crystal  symmetry  system  theory  remark  result
beta-trisilicon tetranitride  #176  interstitial Si, q = +3, point group Cs  PBEsol at r2SCAN's lattice  further local modes may be missing  shortest Si–N bond length at the defect 1.769 angstrom
amorphous HfO₂ bearing 6.7 OH groups per square nanometer  -  Si atom (bonded to N and 3 C) of intact adsorbed trimethyl(pyrrolidino)silane, areal coverage of 0.84 per square nanometer  r2SCAN+rVV10  one small patch, and a learned potential made the glass  bond distance R(Si–N) 1.81 angstrom; shortest Si–C bond length 1.86 angstrom; largest bond length d(Si–C) 1.88 angstrom; height relative to the topmost heavy atom of the surface before adsorption 0.4 angstrom